DFT results

Calculations on BaSrZr2O6 (space group P4/mmm) with TPSS yield a theoretical bandgap of 3.44 eV.
With PBE+D3(BJ), we obtain for Zr<sub>2</sub>S<sub>3</sub>Te (space group P3m1) (ε<sub>biax</sub> = -3% in the (0001) plane) a DOS near E<sub>F</sub> (about ±0.2 eV) of 0.563 states/eV per atom, an energy relative to the unstrained structure of 17.66 meV atom⁻¹ and a mean in-plane normal stress in the tension-positive convention of -4.149 GPa.
With PET-MAD-S 1.6 (machine-learned potential), we obtain for Ga<sub>2</sub>AlSbAs<sub>2</sub> (space group P3m1) (ε<sub>biax</sub> = +2% in the (10-10) plane) an energy relative to the unstrained structure of 7.602 meV atom⁻¹ and a mean in-plane normal stress in the tension-positive convention of 2.387 GPa.
Calculations on ZrS<sub>2</sub> (space group P-3m1) with PBE yield a theoretical smallest direct gap of 1.409 eV.
Calculations on CdMnTe<sub>2</sub> (space group P-3m1) with r2SCAN yield a DOS near E<sub>F</sub> (about ±0.2 eV) of 0.090 states/eV per atom, a spin polarization ratio near the Fermi energy of 80.69 % and a largest local magnetic moment (spin contribution) of 4.388 μ_B.
Calculations on Rb<sub>5</sub>PI<sub>2</sub> (space group P4/mmm) with PBE yield a m<sub>h</sub>* (harmonic average over directions) of 1.968 mₑ.
With PBE, we obtain for CrCTe (space group Pmn2<sub>1</sub>) a DOS near E<sub>F</sub> (about ±0.2 eV) of 0.344 states/eV per atom, a spin polarization ratio near the Fermi energy of 65.25 % and a largest local magnetic moment (spin contribution) of 2.337 μ_B.
Calculations on MoWS<sub>2</sub>Se<sub>2</sub> (space group P-3m1) (+1% uniaxial deformation along [1-100], cell otherwise fixed) with PBEsol (remark: doubtful) yield a conduction-band effective mass of 0.71 mₑ.